How well do first-principles methods describe K2TiO3 (Cmcm)?

Formation energy
- expt.: -1610 kJ/mol, or -2.781 eV/atom (formation enthalpy)
- calculated, GGA-PBE: -2.426 eV/atom
- calculated, r2SCAN meta-GGA: -2.655 eV/atom
- calculated, r2SCAN+U: -2.654 eV/atom
- calculated, r2SCAN+rVV10: -2.7 eV/atom
- calculated, HSE06 hybrid DFT: -2.502 eV/atom

Density
- expt.: 3.1 g/cm³
- calculated, HSE06 hybrid DFT: 3.02 g/cm³
- calculated, r2SCAN+U: 3.03 g/cm³
- calculated, r2SCAN+rVV10: 3.09 g/cm³
- calculated, r2SCAN meta-GGA: 3.04 g/cm³
- calculated, GGA-PBE: 2.94 g/cm³